{"compound": "α-cristobalite SiO2(101) surface with 4.9 single silanol groups per nm²", "system": "band of the bend of CH bonded to two C and Ru (the 2nd highest in wavenumber of 5 such; one mode per cell) at the reacting site before the step O-Ru(C5H5)* + HCOOH → O-Ru(O2CH)* + CpH (earlier: RuCp2 binds at O-H and loses Cp as CpH), 1.6 nm² cell", "method": "r2SCAN+rVV10", "remark": "not checked against measurements", "infrared band strength per cell for out-of-plane polarisation [km/mol]": 0.0}
{"compound": "hydroxylated monoclinic HfO2(001) (bridging OH density 7.6 nm⁻²)", "system": "band of the bend of OH bonded to two Hf (mixed with the symmetric Hf-O stretch of O bonded to two Hf; the 5th highest in wavenumber of 5 such; one mode per cell) at the reacting site after the step O-H* + (O)2HfCl2* → (O)3HfCl* + HCl (earlier: HfCl4 binds at O-H and loses Cl as HCl, then the grafted group loses Cl as HCl to another O-H; one surface proton had also moved), 1.1 nm² cell", "method": "PBEsol", "remark": "not checked against measurements; the product may have lower forms; less sure, as it couples to atoms that were held", "infrared band strength per cell for out-of-plane polarisation [km/mol]": 6.5}
{"compound": "clean Si0.5Ge0.5(001)-2×1", "system": "band of the antisymmetric Si-H stretch of SiH2 bonded to two Si (one mode per cell) at the reacting site after the step Si2H6(g) → Si2H5* + H* (at the two atoms of one dimer (bare Si and bare Si)), 2.5 nm² cell", "method": "rev-vdW-DF2", "remark": "not checked against measurements; the product may have lower forms", "infrared band strength per cell for out-of-plane polarisation [km/mol]": 0.5}
{"compound": "otherwise H-passivated (110) surface of Si", "system": "band of the Ge-Si stretch of SiH2 bonded to Cl and Ge (one mode per cell) at the reacting site after the step SiH2Cl2(g) → SiH2Cl* + Cl* (at two bonded surface atoms (bare Si and bare Ge)), 1.3 nm² cell", "method": "PBEsol", "remark": "not checked against measurements; the product may have lower forms; less sure, as it couples to atoms that were held", "infrared band strength per cell for out-of-plane polarisation [km/mol]": 0.0}
{"compound": "Mo(110) with no preadsorbed species", "system": "band of the rock of CH3 bonded to Mo and Si (mixed with the rock of CH3 bonded to Si; the highest in wavenumber of 3 such; one mode per cell) at the reacting site after the step SiMe3(NMe2) → SiMe3* + NMe2*, 1.1 nm² cell", "method": "rev-vdW-DF2", "remark": "not checked against measurements; the product may have lower forms", "infrared band strength per cell for out-of-plane polarisation [km/mol]": 20}
{"compound": "a-InGaZnO4 surface at a coverage of 6.9 OH/nm²", "system": "band of the bend of OH bonded to Al and In (the lower in wavenumber of 2 such; one mode per cell) at the reacting site after the step O-AlCl2* + H2O → O-AlCl(OH)* + HCl (earlier: AlCl3 monomer binds at O-H and loses Cl as HCl), 1.2 nm² cell", "method": "rev-vdW-DF2", "remark": "not checked against measurements; one small patch, and a learned potential made the glass; the product may have lower forms", "infrared band strength per cell for out-of-plane polarisation [km/mol]": 8.4}
{"compound": "β-Si3N4(0001) with NH2 and NH coverages of 6.0 and 6.0 nm⁻²", "system": "band of the rock of CH3 bonded to Si (mixed with the antisymmetric Si-C stretch of CH3 bonded to Si; the 3rd highest in wavenumber of 3 such; one mode per cell) at the reacting site after the step N-H* + SiMe3Cl → N-SiMe2Cl* + CH4, 1.5 nm² cell", "method": "PBEsol", "remark": "not checked against measurements; the product may have lower forms; rough, from few k-points", "total in-plane IR intensity per cell (both components added) [km/mol]": 4.7}